First-principles data

## cubic Pd$_{3}$SrB (Pm$\bar{3}$m)
r²SCAN results
net magnetic moment μ: 0.00 μB/atom

## triclinic V$_{16}$CoZn$_{15}$O$_{48}$ (P1)
r2SCAN+U results
remark: the magnetic order is undecided
net magnetic moment μ: 0.24 μB/atom

## stannite HgCu$_{2}$GeS$_{4}$ (I$\bar{4}$2m)
r²SCAN results
net magnetic moment μ: 0.00 μB/atom

## tetragonal SnTiO$_{4}$ (I4$_{1}$md)
r²SCAN results
net magnetic moment μ: 0.00 μB/atom